1. CH3CHOH adsorbed on Ru(0001) precovered with 1.3 dmpd per nm², 1.59 nm² cell, dmpd: 2,4-dimethylpentadienyl: r2SCAN+rVV10//rev-vdW-DF2 (remark: the same calculation in rev-vdW-DF2 missed its lab check on clean surfaces; the clean surface's cell may differ in width) ΔE_ads relative to the clean surface (positive = weaker adsorption) 0.13 eV